Simulation summary

With MS-PBEl, we obtain for a neutral missing tin atom (next to 12 Cu and 4 Sn) in Sn$_3$Cu$_8$Sc (space group P3m1) (36-atom cell) an average DOS within approximately ±0.4 eV of the Fermi level of 0.344 states/eV per atom.

Calculations on Mg4RhPd2Ag (space group R-3m) with OFR2 yield an average DOS within approximately ±0.4 eV of the Fermi level of 0.400 states/eV per atom.